First-principles data

Compound  Symmetry  Case  Theory  Remark  Work function Φ [eV]
SrAu3Si2  C2/m  (100) surface, 21.9 Å film  r2SCAN+D3(BJ)-ATM+SOC  -  3.70
YbPb  P4/mmm  (110) surface, 5.0 Å film  MVS  -  2.69
(10$\bar{1}$0)-oriented rhombohedral AuCrTe$_2$ surface  R$\bar{3}$m, no. 166  10.3-Å-thick slab  DFT-PBEsol  -  4.76
(11$\bar{2}$0)-oriented rhombohedral BaRh$_2$Zn surface  R$\bar{3}$m, no. 166  8.8-Å-thick slab  DFT-r2SCAN  -  3.27
(100)-oriented tetragonal AgSn$_5$Sb$_4$ surface  I4/mmm, no. 139  9.0-Å-thick slab  DFT-PBEsol  -  4.42
V7Cr  I4/mmm  (100) surface, 6.2 Å film  DFT-HSE06  -  4.99
(111)-oriented cubic Sc$_2$Ir$_6$B surface  Fm$\bar{3}$m, no. 225  4.6-Å-thick slab  DFT-PBEsol  -  4.92
(001)-oriented orthorhombic Ti$_5$TaRu$_6$ surface  Immm, no. 71  19.5-Å-thick slab  HISS  -  4.60
(010)-oriented orthorhombic Ca$_2$PtAu surface  Amm2, no. 38  3.9-Å-thick slab  HSE12s  -  2.66
MgHfZn  -  (100)-oriented film, approximately 8 Å thick  HSE12s  doubtful: this k-mesh is coarse for a metal  3.52
(110)-oriented monoclinic Ba$_4$Sr$_3$Ca$_2$ surface  C2/m, no. 12  12.5-Å-thick slab  DFT-PBEsol  -  2.53
TaMo6  R-3  (11-20) surface, 11.8 Å film  DFT-PBEsol  -  4.36
(010)-oriented orthorhombic Sc$_7$Rh$_2$Se$_2$ surface  Imm2, no. 44  14.0-Å-thick slab  DFT-r2SCAN  -  3.77
Ba4AsSe2  Cmcm  (110) surface, 8.7 Å film  DFT-PBEsol  -  2.04
tetragonal Eu$_3$Bi$_2$S$_4$F$_4$  I4/mmm, no. 139  2D sheet, 1 ML  r2SCAN+D3(BJ)  -  3.13
(110)-oriented tetragonal CaLaS$_2$ surface  P4/mmm, no. 123  11.5-Å-thick slab  DFT-r2SCAN  -  1.81